First-principles data

Q: What does PBEsol on r2SCAN geometries give for an O vacancy (4.3 Å into the monoclinic HfO2(010) from the electrode's outer plane; nearest its centre are Hf at 2.2 Å, O at 2.3 Å and O at 2.5 Å) in a stack of metal-insulator-metal stack of monoclinic (010) HfO2 with (001) TiN electrodes and an additional oxygen dose of 3.7 × 10¹⁴ atoms/cm² (remark: atoms' shifts narrowly missed their lab check; one small model of the interface; includes a wider rearrangement of the stack)?
A: The initial-state O 1s binding-energy shift caused by the defect (one atom 2.7 Å from the defect's centre, the lower in value of 2 sorts there) is -0.02 eV, the initial-state O 1s binding-energy shift caused by the defect (one atom 2.7 Å from the defect's centre, the higher in value of 2 sorts there) is 0.07 eV, the initial-state Hf 4f binding-energy shift caused by the defect (one atom 2.9 Å from the defect's centre) is 0.06 eV, the initial-state Hf 4f binding-energy shift caused by the defect (one atom 3.0 Å from the defect's centre) is -0.04 eV, the initial-state O 1s binding-energy shift caused by the defect (one atom 3.1 Å from the defect's centre, the lower in value of 2 sorts there) is -0.04 eV and the initial-state O 1s binding-energy shift caused by the defect (one atom 3.1 Å from the defect's centre, the higher in value of 2 sorts there) is 0.07 eV.

Q: What does PBEsol on HSE06 geometries give for interstitial Hf (charge 0; 1.1 Å into the amorphous SiO2 from the interface; nearest its centre are Hf at 0.0 Å, O at 2.0 Å and O at 2.0 Å) in a stack of monoclinic HfO2(001)/amorphous SiO2 stack (remark: atoms' shifts narrowly missed their lab check; one small model of the interface; includes a wider rearrangement of the stack; atoms move off their sites)?
A: The initial-state O 1s binding-energy shift caused by the defect (one atom 2.0 Å from the defect's centre, the lower in value of 2 sorts there) is -0.66 eV, the initial-state O 1s binding-energy shift caused by the defect (one atom 2.0 Å from the defect's centre, the higher in value of 2 sorts there) is -0.46 eV, the initial-state O 1s binding-energy shift caused by the defect (one atom 2.1 Å from the defect's centre, the lower in value of 2 sorts there) is -0.75 eV, the initial-state O 1s binding-energy shift caused by the defect (one atom 2.1 Å from the defect's centre, the higher in value of 2 sorts there) is -0.41 eV, the initial-state O 1s binding-energy shift caused by the defect (one atom 2.2 Å from the defect's centre, the lower in value of 2 sorts there) is -0.59 eV and the initial-state O 1s binding-energy shift caused by the defect (one atom 2.2 Å from the defect's centre, the higher in value of 2 sorts there) is 0.35 eV.

Task: estimate the PBEsol on HSE06 geometries result for an O vacancy with added N (charge +4; spin moment 1 μB; 0.4 Å into the amorphous SiO2 from the interface; nearest its centre are N at 0.0 Å, O at 1.1 Å and In at 2.7 Å) in a stack of a-SiO2-coated a-InGaZnO4 (remark: atoms' shifts narrowly missed their lab check; one small model of the interface; includes a wider rearrangement of the stack; atoms move off their sites; the passivant doesn't stay bonded at the defect).
Answer: initial-state O 1s binding-energy shift caused by the defect (one atom 1.1 Å from the defect's centre) 5.83 eV, initial-state In 3d binding-energy shift caused by the defect (one atom 2.7 Å from the defect's centre) 1.25 eV, initial-state O 1s binding-energy shift caused by the defect (one atom 2.9 Å from the defect's centre, the lower in value of 2 sorts there) 1.06 eV, initial-state O 1s binding-energy shift caused by the defect (one atom 2.9 Å from the defect's centre, the higher in value of 2 sorts there) 1.29 eV, initial-state In 3d binding-energy shift caused by the defect (one atom 3.0 Å from the defect's centre) 1.23 eV and initial-state O 1s binding-energy shift caused by the defect (one atom 3.1 Å from the defect's centre, the lower in value of 2 sorts there) 1.02 eV

Q: What does PBEsol on HSE06 geometries give for interstitial H (charge +1; 1.3 Å into the amorphous SiO2 from the interface; nearest its centre are H at 0.0 Å, O at 1.0 Å and O at 1.9 Å) in a stack of SiO2/strained-Si0.75Ge0.25(110) (in-plane lattice constant of Si) (remark: atoms' shifts narrowly missed their lab check; one small model of the interface)?
A: The initial-state O 1s binding-energy shift caused by the defect (one atom 1.0 Å from the defect's centre) is 2.71 eV, the initial-state O 1s binding-energy shift caused by the defect (one atom 1.9 Å from the defect's centre) is 1.00 eV, the initial-state Si 2p binding-energy shift caused by the defect (one atom 2.3 Å from the defect's centre) is 1.16 eV, the initial-state Si 2p binding-energy shift caused by the defect (one atom 2.5 Å from the defect's centre) is 0.89 eV, the initial-state O 1s binding-energy shift caused by the defect (one atom 2.6 Å from the defect's centre) is 0.86 eV and the initial-state O 1s binding-energy shift caused by the defect (one atom 2.7 Å from the defect's centre) is 0.47 eV.

Q: What does PBEsol on HSE06 geometries give for an O vacancy (charge +2; 4.5 Å into the amorphous Al2O3 from the interface; nearest its centre are O at 1.6 Å, Al at 2.1 Å and Al at 2.2 Å) in a stack of Al2O3 on cation-terminated In0.5Ga0.5As(001) (remark: atoms' shifts narrowly missed their lab check; one small model of the interface; the alloy is an ordered stand-in)?
A: The initial-state O 1s binding-energy shift caused by the defect (one atom 3.1 Å from the defect's centre, the lower in value of 2 sorts there) is 0.80 eV, the initial-state O 1s binding-energy shift caused by the defect (one atom 3.1 Å from the defect's centre, the higher in value of 2 sorts there) is 0.94 eV, the initial-state O 1s binding-energy shift caused by the defect (one atom 3.2 Å from the defect's centre) is 0.72 eV, the initial-state Al 2p binding-energy shift caused by the defect (one atom 3.3 Å from the defect's centre) is 0.74 eV and the initial-state O 1s binding-energy shift caused by the defect (one atom 3.3 Å from the defect's centre) is 0.40 eV.

Q: What does PBEsol on HSE06 geometries give for an O vacancy (charge +2; 1.9 Å into the amorphous Al2O3 from the interface; nearest its centre are O at 1.8 Å, Al at 2.0 Å and O at 2.0 Å) in a stack of amorphous HfO2 on amorphous Al2O3 (remark: atoms' shifts narrowly missed their lab check; one small model of the interface; includes a wider rearrangement of the stack)?
A: The initial-state O 1s binding-energy shift caused by the defect (one atom 3.4 Å from the defect's centre, the higher in value of 2 sorts there) is 0.44 eV, the initial-state Al 2p binding-energy shift caused by the defect (one atom 3.4 Å from the defect's centre) is 1.04 eV, the initial-state O 1s binding-energy shift caused by the defect (one atom 3.5 Å from the defect's centre) is 0.28 eV and the initial-state Al 2p binding-energy shift caused by the defect (one atom 3.6 Å from the defect's centre) is 0.82 eV.

Q: What does PBEsol on HSE06 geometries give for a C dangling bond (backed by three Si, a C adatom on the hollow site) (charge +1; 0.3 Å into the amorphous SiO2 from the interface at the Si face (0001) of 4H-SiC; nearest its centre are C at 0.0 Å, Si at 2.0 Å and Si at 2.0 Å) in a stack of model 3 of SiO2 on polar 4H-SiC surfaces (remark: atoms' shifts narrowly missed their lab check; one small model of the interface)?
A: The initial-state O 1s binding-energy shift caused by the defect (one atom 3.4 Å from the defect's centre) is 0.25 eV, the initial-state Si 2p binding-energy shift caused by the defect (one atom 3.6 Å from the defect's centre) is 0.48 eV, the initial-state Si 2p binding-energy shift caused by the defect (mean over 2 atoms 3.7 Å from the defect's centre) is 0.48 eV, the initial-state O 1s binding-energy shift caused by the defect (one atom 3.7 Å from the defect's centre) is 0.27 eV and the initial-state C 1s binding-energy shift caused by the defect (mean over 2 atoms 3.8 Å from the defect's centre) is 0.53 eV.

Q: What does PBEsol on HSE06 geometries give for an O vacancy with added N (charge +2; spin moment 1 μB; 2.6 Å into the amorphous InGaZnO4 from the interface; nearest its centre are N at 0.0 Å, O at 1.3 Å and Ga at 1.9 Å) in a stack of amorphous Al2O3 on amorphous InGaZnO4 (remark: atoms' shifts narrowly missed their lab check; one small model of the interface; includes a wider rearrangement of the stack; atoms move off their sites)?
A: The initial-state O 1s binding-energy shift caused by the defect (one atom 1.3 Å from the defect's centre) is 2.51 eV, the initial-state Ga 2p binding-energy shift caused by the defect (one atom 1.9 Å from the defect's centre) is 0.35 eV, the initial-state In 3d binding-energy shift caused by the defect (one atom 2.2 Å from the defect's centre) is -0.04 eV, the initial-state In 3d binding-energy shift caused by the defect (one atom 2.7 Å from the defect's centre) is 0.59 eV, the initial-state O 1s binding-energy shift caused by the defect (one atom 2.8 Å from the defect's centre) is -0.11 eV and the initial-state O 1s binding-energy shift caused by the defect (one atom 2.9 Å from the defect's centre, the lower in value of 2 sorts there) is 0.12 eV.

Task: estimate the PBEsol on HSE06 geometries result for a Si dangling bond (backed by three Si) with added F (charge 0; 0.6 Å into the Si from the interface; nearest its centre are F at 0.8 Å, Si at 0.8 Å and Si at 2.7 Å) in a stack of nitrided SiO2/Si(001) (remark: atoms' shifts narrowly missed their lab check; one small model of the interface).
Answer: initial-state O 1s binding-energy shift caused by the defect (one atom 3.7 Å from the defect's centre) -0.01 eV, initial-state Si 2p binding-energy shift caused by the defect (one atom 3.7 Å from the defect's centre) -0.05 eV, initial-state Si 2p binding-energy shift caused by the defect (one atom 3.8 Å from the defect's centre) 0.02 eV, initial-state O 1s binding-energy shift caused by the defect (one atom 3.9 Å from the defect's centre) -0.02 eV, initial-state Si 2p binding-energy shift caused by the defect (mean over 2 atoms 3.9 Å from the defect's centre) 0.01 eV and initial-state O 1s binding-energy shift caused by the defect (one atom 4.0 Å from the defect's centre) -0.04 eV

Task: estimate the PBEsol on HSE06 geometries result for an O vacancy (charge +2; 2.7 Å into the amorphous SiO2 from the interface; nearest its centre are O at 2.2 Å, O at 2.2 Å and Si at 2.5 Å) in a stack of SiO2 with an underlying Si3N4 layer (remark: atoms' shifts narrowly missed their lab check; one small model of the interface).
Answer: initial-state O 1s binding-energy shift caused by the defect (one atom 3.8 Å from the defect's centre, the higher in value of 2 sorts there) 1.79 eV, initial-state Si 2p binding-energy shift caused by the defect (one atom 3.8 Å from the defect's centre) 1.23 eV, initial-state O 1s binding-energy shift caused by the defect (one atom 3.9 Å from the defect's centre, the lower in value of 2 sorts there) 0.83 eV, initial-state O 1s binding-energy shift caused by the defect (one atom 3.9 Å from the defect's centre, the higher in value of 2 sorts there) 1.01 eV and initial-state O 1s binding-energy shift caused by the defect (one atom 4.0 Å from the defect's centre) 1.60 eV

Q: What does PBEsol on r2SCAN geometries give for Mg on Al's site (2.5 Å into the amorphous Al2O3 from the electrode's outer plane; nearest its centre are Mg at 0.0 Å, O at 1.9 Å and O at 2.0 Å) in a stack of Mo(110)/a-Al2O3/Mo(110) (+6.2 O/nm²) (remark: atoms' shifts narrowly missed their lab check; one small model of the interface; the stack has a lower, rebuilt form)?
A: The initial-state O 1s binding-energy shift caused by the defect (one atom 1.9 Å from the defect's centre) is -0.87 eV, the initial-state O 1s binding-energy shift caused by the defect (one atom 2.0 Å from the defect's centre, the 3rd highest in value of 3 sorts there) is -0.80 eV, the initial-state O 1s binding-energy shift caused by the defect (one atom 2.0 Å from the defect's centre, the 2nd highest in value of 3 sorts there) is -0.58 eV, the initial-state O 1s binding-energy shift caused by the defect (one atom 2.0 Å from the defect's centre, the highest in value of 3 sorts there) is -0.18 eV, the initial-state O 1s binding-energy shift caused by the defect (one atom 2.3 Å from the defect's centre) is -0.10 eV and the initial-state Al 2p binding-energy shift caused by the defect (one atom 2.8 Å from the defect's centre) is -0.48 eV.

Task: estimate the PBEsol on HSE06 geometries result for a Si dangling bond (backed by two Ge and one O) (charge -1; at the Si0.75Ge0.25/SiO2 interface at the channel's lower face; nearest its centre are Si at 0.0 Å, O at 1.7 Å and Ge at 2.5 Å) in a stack of HfO2/SiO2 bilayer on (001)-oriented Si0.75Ge0.25 epitaxially strained to the Si lattice (remark: atoms' shifts narrowly missed their lab check; one small model of the interface; the alloy is an ordered stand-in).
Answer: initial-state O 1s binding-energy shift caused by the defect (one atom 4.2 Å from the defect's centre, the higher in value of 2 sorts there) -0.16 eV and initial-state O 1s binding-energy shift caused by the defect (one atom 4.4 Å from the defect's centre) -0.24 eV

Task: estimate the PBEsol on r2SCAN geometries result for interstitial O (1.9 Å into the amorphous ZrO2 from the electrode's outer plane; nearest its centre are O at 0.0 Å, Ti at 2.0 Å and Ti at 2.0 Å) in a stack of amorphous ZrO2 capacitor with TiN(001) electrodes and 5.2 excess O atoms per nm² (remark: atoms' shifts narrowly missed their lab check; one small model of the interface; includes a wider rearrangement of the stack).
Answer: initial-state O 1s binding-energy shift caused by the defect (one atom 3.2 Å from the defect's centre, the higher in value of 2 sorts there) 0.03 eV, initial-state O 1s binding-energy shift caused by the defect (one atom 3.4 Å from the defect's centre) 0.02 eV and initial-state O 1s binding-energy shift caused by the defect (one atom 3.5 Å from the defect's centre) 0.07 eV

Task: estimate the PBEsol on HSE06 geometries result for a Si dangling bond (backed by three Si, a centre of the Pb family) (charge -1; 0.4 Å into the Si from the Si/SiO2 interface at the channel's upper face; nearest its centre are Si at 0.0 Å, Si at 2.3 Å and Si at 2.3 Å) in a stack of (110) silicon with HfO2 over an interlayer of SiO2 (remark: atoms' shifts narrowly missed their lab check; one small model of the interface).
Answer: initial-state O 1s binding-energy shift caused by the defect (one atom 3.6 Å from the defect's centre) -0.27 eV, initial-state Si 2p binding-energy shift caused by the defect (mean over 3 atoms 3.7 Å from the defect's centre) -0.31 eV, initial-state O 1s binding-energy shift caused by the defect (one atom 3.7 Å from the defect's centre) -0.23 eV, initial-state Si 2p binding-energy shift caused by the defect (one atom 3.9 Å from the defect's centre) -0.19 eV, initial-state Si 2p binding-energy shift caused by the defect (one atom 4.0 Å from the defect's centre) -0.33 eV and initial-state Si 2p binding-energy shift caused by the defect (one atom 4.1 Å from the defect's centre, the lower in value of 2 sorts there) -0.30 eV

Task: estimate the PBEsol on HSE06 geometries result for an O vacancy (charge 0; 6.5 Å into the amorphous InGaZnO4 from the interface; nearest its centre are Ga at 1.6 Å, In at 1.9 Å and Zn at 2.2 Å) in a stack of a-HfO2-coated a-InGaZnO4 (remark: atoms' shifts narrowly missed their lab check; one small model of the interface).
Answer: initial-state O 1s binding-energy shift caused by the defect (one atom 3.5 Å from the defect's centre) -0.01 eV, initial-state O 1s binding-energy shift caused by the defect (one atom 3.6 Å from the defect's centre) 0.09 eV, initial-state Zn 2p binding-energy shift caused by the defect (one atom 3.7 Å from the defect's centre) 0.05 eV, initial-state O 1s binding-energy shift caused by the defect (one atom 3.8 Å from the defect's centre) 0.03 eV and initial-state Ga 2p binding-energy shift caused by the defect (one atom 3.8 Å from the defect's centre) -0.02 eV

Q: What does PBEsol on HSE06 geometries give for an O vacancy with added 2 H (charge +2; 0.9 Å into the amorphous InGa3Zn2O8 from the interface; nearest its centre are H at 1.0 Å, H at 1.4 Å and O at 2.0 Å) in a stack of a-Al2O3-coated a-InGa3Zn2O8 (remark: atoms' shifts narrowly missed their lab check; one small model of the interface; includes a wider rearrangement of the stack)?
A: The initial-state O 1s binding-energy shift caused by the defect (one atom 2.0 Å from the defect's centre) is 1.16 eV, the initial-state Ga 2p binding-energy shift caused by the defect (one atom 2.1 Å from the defect's centre) is 0.73 eV, the initial-state O 1s binding-energy shift caused by the defect (one atom 2.4 Å from the defect's centre) is 0.19 eV, the initial-state Zn 2p binding-energy shift caused by the defect (one atom 2.4 Å from the defect's centre) is 1.07 eV, the initial-state Al 2p binding-energy shift caused by the defect (one atom 2.6 Å from the defect's centre) is 0.28 eV and the initial-state O 1s binding-energy shift caused by the defect (one atom 2.8 Å from the defect's centre) is 0.40 eV.